DFT results

Y2PdSi (Amm2)
functional: PET-OMAD-S (machine-learned potential)
bulk modulus K: 84 GPa

ZnAl<sub>6</sub>SiN<sub>8</sub> (P-42m)
functional: PET-MAD-S 1.6 (machine-learned potential)
remark: without LO-TO splitting
highest phonon wavenumber at q = 0 (without LO–TO splitting): 861 cm^-1

CaIrGe3 (I4mm)
functional: r2SCAN+SOC
density of states within about 0.2 eV of the Fermi energy: 0.342 states/eV per atom

Sn<sub>2</sub>Ge<sub>3</sub> (C2/m)
functional: SevenNet-0 (machine-learned potential)
formation energy per atom: 0.04 eV atom⁻¹

Mg<sub>5</sub>PdIn (P4/mmm)
functional: DFT-HSE06
bulk modulus K: 50 GPa

ScTiIr2 (Cmmm), on the lattice of ScHfIr2
functional: DFT-PBEsol
electron-phonon mass enhancement parameter λ: 0.741
electronic mean free path at T = 300 K: 5.421 nm

In4TeSe2S (Cm), -4.5% biaxial strain in the (100) plane, other dimensions held
functional: r2SCAN+D3(BJ)
average nearest-neighbor distance: 2.585 Å
minimum distance from Se to its nearest neighbors: 2.591 Å
maximum distance from Se to its first-shell neighbors: 2.620 Å

ScAlN<sub>2</sub> (C2/m), +2% uniaxial deformation along [100], cell otherwise fixed
functional: DFT (LDA)
theoretical E<sub>g</sub>: 0.61 eV

BaSrF<sub>2</sub> (R-3m)
functional: SOGGA
remark: without LO-TO splitting
highest phonon wavenumber at q = 0 (without LO–TO splitting): 283 cm^-1

La<sub>2</sub>AgAu (Amm2)
functional: PET-MAD-S 1.6 (machine-learned potential)
isotropic shear modulus μ (Hill approximation): 14.19 GPa
E<sub>VRH</sub>: 39.25 GPa
Poisson's ratio (Voigt–Reuss–Hill average): 0.383
v<sub>L</sub> (polycrystal): 2.947 km/s
polycrystalline transverse sound velocity: 1.283 km/s
Debye temperature derived from elastic moduli: 142.0 K

In<sub>3</sub>Al<sub>2</sub>NAs<sub>4</sub> (R3m)
functional: PET-OMAD-S (machine-learned potential)
V/N: 23.2 Å³/atom

PbMg<sub>4</sub>Te<sub>2</sub>Se<sub>3</sub> (Cm)
functional: GW (G0W0 from PBEsol)
theoretical E<sub>g</sub>: 2.71 eV